We ran DFT-r2SCAN on LiBa4CuO4(CO3)2 (space group I-42m) and found that its per-axis rms displacement of Li atoms from equilibrium at 0 K is 0.112 angstrom, its per-axis rms displacement of Ba atoms from equilibrium at 0 K is 0.037 angstrom, its per-axis rms displacement of Cu atoms from equilibrium at 0 K is 0.038 angstrom, its per-axis rms displacement of C atoms from equilibrium at 0 K is 0.054 angstrom and its per-axis rms displacement of O atoms from equilibrium at 0 K is 0.066 angstrom.
When lanthanum yttrium sulfide (LaYS3) (space group P21/m) is calculated with DFT-r2SCAN, the per-axis rms displacement of La atoms from equilibrium at 0 K is 0.036 angstrom, the per-axis rms displacement of Y atoms from equilibrium at 0 K is 0.040 angstrom and the per-axis rms displacement of S atoms from equilibrium at 0 K is 0.052 angstrom.
We ran r²SCAN+U on chrysoberyl-type beryllium chromite and found that its per-axis rms displacement of Be atoms from equilibrium at 0 K is 0.057 angstrom, its per-axis rms displacement of Cr atoms from equilibrium at 0 K is 0.035 angstrom and its per-axis rms displacement of O atoms from equilibrium at 0 K is 0.048 angstrom.
We ran r²SCAN+U on GeVO4 (space group I41md) and found that its per-axis rms displacement of Ge atoms from equilibrium at 0 K is 0.033 angstrom, its per-axis rms displacement of V atoms from equilibrium at 0 K is 0.037 angstrom and its per-axis rms displacement of O atoms from equilibrium at 0 K is 0.050 angstrom.